DFT results

crystal  system  method  remark  most stable defect charge state with the Fermi energy at the amorphous Si<sub>3</sub>N<sub>4</sub> valence-band edge [e]  stable defect charge for the Fermi level at the bottom of the conduction band of amorphous Si<sub>3</sub>N<sub>4</sub> [e]
hydrogen interstitial close to the amorphous Al<sub>2</sub>O<sub>3</sub>/amorphous Si<sub>3</sub>N<sub>4</sub> interface  amorphous Si<sub>3</sub>N<sub>4</sub> layer, 2.4 Å away from interface 2, bonded to 1 nitrogen when the charge is +1 and to 1 silicon when it is -1  HSE06  one site in one model; shallow levels aren't counted; its depth differs with its charge  1  -1
N substituting for O near the interface of SiO<sub>2</sub> on Si<sub>3</sub>N<sub>4</sub>  layer: amorphous SiO<sub>2</sub>, distance from interface 2: 1.4 Å, bonded atoms: 2 Si  HSE06  one site in one model; shallow levels aren't counted  1  -1